First-principles data

hexagonal HfTi3C2 in No. 194, neutral hafnium-on-titanium antisite defect (Hf_Ti) (3-fold site), 48-atom simulation cell; PBEsol; density of states within about 0.4 eV of the Fermi level 0.610 states/eV per atom
monoclinic Sc3SbSe2 in No. 15, (010) face, thickness t = 11.7 Å; MACE-MPA-0 (machine-learned potential); surface energy 0.74 J/m2
HfSn2Se6, scandium at the hafnium position (Sc_Hf) in a sheet, substituted fraction x = 1/4; r²SCAN; work function 6.49 eV
tetragonal LiFeCl4 in No. 82; HSE06; calculated band gap 3.51 eV
tetragonal La3Ga4Cl in No. 140; optPBE-vdW; density of states within about 0.4 eV of the Fermi level 0.423 states/eV per atom
tetragonal Ba2SrZn in No. 99, (110) face, thickness t = 5.7 Å; vdW-DF2; work function 2.81 eV
monoclinic Zr4Pt4SiGe3 in No. 6; r²SCAN; volume 16.9 Å³/atom
CaMnIrGe2 in I-4m2, (100) surface, 6.0 Å film; rVV10; net moment 0.64 μB/atom
MgLa2Y in P4mm, neutral La vacancy (next to 8 La and 4 Mg), 32-atom cell, from the pure elements; PBEsol; defect formation energy 1.57 eV
orthorhombic La2Ni2GeP in No. 38; BEEF-vdW; density of states within about 0.4 eV of the Fermi level 0.683 states/eV per atom
hexagonal Y2LuScO6 in No. 187; r²SCAN; energy of formation -3.82 eV/atom
tetragonal Cs2InBr5 in No. 107; SG4; mean electron mass 0.49 m_e